First-principles data

Formula	Space group	Functional	Enthalpy of formation [eV per atom]
Ba5Al9	R-3m	r2SCAN	-0.28
GdPtBi	F-43m	r2SCAN	-1.12
Lu3AgAu2Al3	P-62m	r2SCAN	-0.70
La2CoAl2O7	P-42_1m	r2SCAN+U	-3.21
FeTiS2	P2_1/m	PBE	-0.91
AcTcGe	P4/nmm	r2SCAN	-0.45
YHfC2	R-3m	PBE	-0.45
Ba3Pt	R-3	HSE06	-0.57